Simulation summary

thortveitite-type indium germanate, (110) surface plane, 10.5 Å thick film / PBE0@PBE / valence band maximum below the vacuum level 9.2 eV